formula	symmetry	functional	enthalpy of formation [eV/atom]
Ra2GaNbO6	Fm-3m	r2SCANh	-2.83
Cs2Cu2SnSe4	C222	DFT-HSE06	-0.76
CoNiBe6	P4/mmm	DFT-r2SCAN	-0.25
Na4CuO2I2	Ibam	DFT-r2SCAN	-1.29